Calculated properties

We ran spin-polarised G0W0 from r²SCAN (with r²SCAN+U's spin-orbit coupling added) on FeGaRh2O6 [No. 146] (start: r²SCAN) and found that its fundamental gap from one-shot GW on top of r2SCAN with SOC included is 2.07 eV, its CBM spin splitting (G0W0+SOC, r²SCAN starting point) is 0.00 eV and its energy of the lowest unoccupied d level above the conduction band minimum (G0W0 on r2SCAN, with SOC) is 0.00 eV.
We ran spin-polarised G0W0 from r²SCAN (with r²SCAN+U's spin-orbit coupling added) on Ba3NbO6 [No. 1] (start: r²SCAN) and found that its fundamental gap from one-shot GW on top of r2SCAN with SOC included is 2.57 eV, its CBM spin splitting (G0W0+SOC, r²SCAN starting point) is 2.72 eV and its energy of the lowest unoccupied d level above the conduction band minimum (G0W0 on r2SCAN, with SOC) is 2.71 eV.